DFT results

- NbCoTe5 (Cmcm): r2SCAN+rVV10 wavelength of the reflectance dip 720 nm, reflectivity at the bottom of the spectral dip 42 %